B3LYP-D4/C-PCM with no outer waters run on [Cu(C4H4NO2)(H2O)4]+ in water, square pyramidal, doublet, ligand bound by 1 amide N; ligand, in any protonation state: succinimidate finished: bond length from Cu to the ligand's amide N = 2.018 Å, shortest bond length from Cu to water = 2.003 Å, longest bond length from Cu to water = 2.284 Å